DFT results

gas-phase reaction Ru(acac)3 → Ru(acac)2 + acac, acac: acetylacetonate / a collision-limit estimate on ωB97M-V//PBE0-D3(BJ) with Lindemann falloff (remark: not checked against measurements) / lg(k_upper / s⁻¹) at 300 °C, 100 Pa of N₂ -6.9
gas-phase reaction Pt(CH2CHCH2)2 → Pt + CH2CHCH2CH2CHCH2 / transition-state theory on r2SCAN-D4//PBE0-D3(BJ) with Lindemann falloff (remark: the same calculation in ωB97M-V missed its lab check on main-group rates; the saddle lies below the separated products; spin-orbit coupling is treated only roughly; a ground state's spin is unsure; the products need a change of spin) / lg(k_upper / s⁻¹) at 300 °C, 100 Pa of N₂ -18.5
the gas-phase reaction Sc(N(CH3)2)3 → Sc(N(CH3)2)2 + N(CH3)2 / a collision-limit estimate on CCSD(T)//PBE0-D3(BJ) with Lindemann falloff (remark: not checked against measurements) / lg(k_upper / s⁻¹) at 300 °C, 100 Pa of N₂ -14.3
gas-phase reaction CH2CO → CH2 + CO / a collision-limit estimate on ωB97M-V//PBE0-D3(BJ) with Lindemann falloff (remark: not checked against measurements; the products need a change of spin) / lg(k_upper / s⁻¹) at 300 °C, 100 Pa of N₂ -17.1
gas-phase reaction Al(N(CH3)2)2Cl → Al(N(CH3)2)2 + Cl / a collision-limit estimate on r2SCAN-D4//PBE0-D3(BJ) with Lindemann falloff (remark: not checked against measurements) / lg(k_upper / s⁻¹) at 300 °C, 100 Pa of N₂ -28.3
gas-phase reaction BHCl2 → BCl2 + H / a collision-limit estimate on r2SCAN-D4//PBE0-D3(BJ) with Lindemann falloff (remark: not checked against measurements) / lg(k_upper / s⁻¹) at 300 °C, 100 Pa of N₂ -25.1
the gas-phase reaction Ta((CH3)3CN)(N(CH3)2)3 → Ta((CH3)3CN)(CH3NCH2)(N(CH3)2) + HN(CH3)2 / transition-state theory on PBE0-D3(BJ) with Lindemann falloff (remark: the same calculation in ωB97M-V missed its lab check on main-group rates; the saddle lies below the separated products) / lg(k_upper / s⁻¹) at 300 °C, 100 Pa of N₂ -4.4
the gas-phase reaction CH3CHCH2 → CH2CHCH2 + H / a collision-limit estimate on ωB97M(2)//PBE0-D3(BJ) with Lindemann falloff (remark: not checked against measurements) / lg(k_upper / s⁻¹) at 300 °C, 100 Pa of N₂ -17.2
gas-phase reaction CH3CCN(CH3)CH3 → CH3CCNCH3 + CH3 / a collision-limit estimate on ωB97M-V//PBE0-D3(BJ) with Lindemann falloff (remark: not checked against measurements) / lg(k_upper / s⁻¹) at 300 °C, 100 Pa of N₂ -5.8
gas-phase reaction CoCp(CO)2 → CoCp(CO) + CO / a collision-limit estimate on PBE0-D3(BJ) with Lindemann falloff (remark: not checked against measurements; the products need a change of spin) / lg(k_upper / s⁻¹) at 300 °C, 100 Pa of N₂ 4.5
the gas-phase reaction MoOBr2 → MoBr2 + O / a collision-limit estimate on CCSD(T)//PBE0-D3(BJ) with Lindemann falloff (remark: not checked against measurements) / lg(k_upper / s⁻¹) at 300 °C, 100 Pa of N₂ -44.4
gas-phase reaction Hdmpd → dmpd + H, Hdmpd: 2,4-dimethyl-1,3-pentadiene, dmpd: 2,4-dimethylpentadienyl / a collision-limit estimate on PBE0-D3(BJ) with Lindemann falloff (remark: not checked against measurements) / lg(k_upper / s⁻¹) at 300 °C, 100 Pa of N₂ -14.3
the gas-phase reaction ZrCpCl3 → ZrCl3 + Cp / a collision-limit estimate on PBE0-D3(BJ) with Lindemann falloff (remark: not checked against measurements) / lg(k_upper / s⁻¹) at 300 °C, 100 Pa of N₂ -17.9
gas-phase reaction CH2C(OH)CHCO → CH2C(CH)OH + CO / a collision-limit estimate on CCSD(T)//PBE0-D3(BJ) with Lindemann falloff (remark: not checked against measurements; a species has a lower, rearranged form; the products need a change of spin) / lg(k_upper / s⁻¹) at 300 °C, 100 Pa of N₂ -6.8
gas-phase reaction HfCp2Cl2 → HfCpCl2 + Cp / a collision-limit estimate on ωB97M-V//PBE0-D3(BJ) with Lindemann falloff (remark: not checked against measurements) / lg(k_upper / s⁻¹) at 300 °C, 100 Pa of N₂ -14.3
gas-phase reaction Al(CH3)2I → Al(CH3)2 + I / a collision-limit estimate on ωB97M(2)//PBE0-D3(BJ) with Lindemann falloff (remark: not checked against measurements) / lg(k_upper / s⁻¹) at 300 °C, 100 Pa of N₂ -17.1
gas-phase reaction AlFI2 → AlI2 + F / a collision-limit estimate on PBE0-D3(BJ) with Lindemann falloff (remark: not checked against measurements) / lg(k_upper / s⁻¹) at 300 °C, 100 Pa of N₂ -39.8
gas-phase reaction Hhfac → CF3C(OH)CHCO + CF3, Hhfac: hexafluoroacetylacetone (enol), hfac: hexafluoroacetylacetonate / a collision-limit estimate on PBE0-D3(BJ) with Lindemann falloff (remark: not checked against measurements) / lg(k_upper / s⁻¹) at 300 °C, 100 Pa of N₂ -11.6
gas-phase reaction Al(N(CH3)2)2(MeCp) → Al(N(CH3)2)2 + MeCp / a collision-limit estimate on CCSD(T)//PBE0-D3(BJ) with Lindemann falloff (remark: not checked against measurements) / lg(k_upper / s⁻¹) at 300 °C, 100 Pa of N₂ -7.7
gas-phase reaction Al(CH3CH2CH2CH2)(CH3)2 → Al(CH3CH2CH2CH2)(CH3) + CH3 / a collision-limit estimate on PBE0-D3(BJ) with Lindemann falloff (remark: not checked against measurements) / lg(k_upper / s⁻¹) at 300 °C, 100 Pa of N₂ -12.1
gas-phase reaction Zr(N(CH3)2)3Cp → Zr(N(CH3)2)2(CH3N)Cp + CH3 / a collision-limit estimate on r2SCAN-D4//PBE0-D3(BJ) with Lindemann falloff (remark: not checked against measurements) / lg(k_upper / s⁻¹) at 300 °C, 100 Pa of N₂ -7.3
gas-phase reaction Al(N(CH3)2)Br2 → Al(N(CH3)2)Br + Br / a collision-limit estimate on CCSD(T)//PBE0-D3(BJ) with Lindemann falloff (remark: not checked against measurements) / lg(k_upper / s⁻¹) at 300 °C, 100 Pa of N₂ -21.6
the gas-phase reaction AlH2(EtCp) → AlH + cyclo[C(CH2CH3)CHCH2CHCH] / transition-state theory on ωB97M(2)//PBE0-D3(BJ) with Lindemann falloff (remark: the same calculation in ωB97M-V missed its lab check on main-group rates; a bond opens before this saddle, over an unknown barrier) / lg(k_upper / s⁻¹) at 300 °C, 100 Pa of N₂ -5.8
gas-phase reaction Co(tmeda)Cl2 → Co(CH3N(CH2)CH2CH2N(CH3)CH3)Cl + HCl, tmeda: tetramethylethylenediamine / transition-state theory on CCSD(T)//ωB97M-V with Lindemann falloff (remark: the same calculation in ωB97M-V missed its lab check on main-group rates; the saddle lies below the separated products; a ground state's spin is unsure; a bond opens before this saddle, over an unknown barrier) / lg(k_upper / s⁻¹) at 300 °C, 100 Pa of N₂ -8.4